Computed values

* pristine bixbyite-type In2O3(111), surface In atom (bonded to 4 O, and to 2 F of the adsorbate; 1.0 Å below the adsorbate-free surface's top heavy atom) beside reacted WF6 (split into F5W (on In and O) and F (on In)), surface concentration Γ = 0.56 nm⁻²: r2SCAN ΔSCF on r2SCAN+rVV10 geometries (remark: its lab check passed, but had no case like this; its calibration, in a metal, may not carry over; other products may be lower) In 3d5/2 BE (vs. E_vac of the adsorbate-free surface, one-point calibration to experiment) 449.80 eV